Q: What does r2SCAN+rVV10 give for CaCo2O4 (space group No. 11) (partner: Pd(001))?
A: The interfacial adhesion work W_adh with Pd(001) at the r²SCAN+rVV10 level is 1.70 J/m2, the r2SCAN+rVV10 wetting ratio with Pd(001) is 0.41 and the excess energy per unit area of the interface with palladium (001) at the r²SCAN+rVV10 level is 1.98 J/m2.